DFT results

formula & space group & functional & remark & calculated band gap [eV] \\
\hline
Y₃ScIn₄O₁₂ & Pm & HSE06 & - & 4.31 \\
Co₂BO₃F & R3̄c & B3LYP & not the ground state & 4.45 \\
ScPd₆Bi & P4/mmm & HSE06 & - & 0.00 \\
Cs₃NaTe₄ & Immm & B1WC & - & 1.19 \\